First-principles data

[r2SCAN meta-GGA] Cu1 La2 Pt1 (Amm2, No. 38): permittivity at 633 nm (ε1) = -2.4, permittivity at 633 nm (ε2) = 11
[r2SCAN+SOC] Cr2 Ni1 Pt9 (P4/mmm, No. 123): magnetic anisotropy constant = 0.77 MJ/m³, magnetic anisotropy energy = 0.28 meV per magnetic atom